Q: What does r²SCAN give for SrB2O4 in Pbcn?
A: The magnetic moment per atom is 0.00 μB per atom.

Q: What does r2SCAN+rVV10 give for lanthanum silver zinc arsenide (LaAgZnAs$_2$) in P3m1, #156?
A: The formation energy is -0.81 eV per atom.

Task: estimate the r2SCAN+rVV10 result for cesium neodymium sulfide (CsNdS$_2$) in P6$_3$/mmc, #194.
Answer: ρ$_{calc}$ 4.60 g cm⁻³ and ΔE vs. competing phases -145 meV atom⁻¹

Q: What does r²SCAN give for intermetallic Ac$_3$Pt$_5$ in P$\bar{6}$2m, #189?
A: The modulus of elasticity in shear is 31 GPa and the modulus of elasticity is 83 GPa.

Task: estimate the the study of adsorption in HSE06+D4 (starting from r2SCAN's structures) result for a (001) slab of tetragonal DyNbO$_4$.
Answer: adsorption energy E$_{ads}$ of OH calculated using HSE06 with the D4 dispersion correction 1.652 eV

Q: What does HSE give for gadolinium molybdenum oxide (GdMo$_5$O$_8$) in P2$_1$/c, #14?
A: The calculated energy band gap is 0.19 eV.

Q: What does r²SCAN give for K3As2Te4 in P21/c?
A: The volume per atom is 39.3 Å³ per atom.

Task: estimate the r²SCAN result for TiP-type HfP in P6$_3$/mmc, #194.
Answer: formation energy -1.44 eV per atom